Simulation summary

At the BEEF-vdW, on RPBE's structures level, a (100)-oriented GaGePt$_2$ surface (P2$_1$) shows an adsorption energy of O by BEEF-vdW of 0.38 eV, an adsorption energy of CO by BEEF-vdW of -1.01 eV and an adsorption energy of O less that of CO by BEEF-vdW of 1.39 eV. According to BEEF-vdW, on RPBE's structures, a (0001)-oriented FeIr$_3$ surface (P6$_3$/mmc) (slab: large) has an adsorption energy of O by BEEF-vdW of 0.30 eV.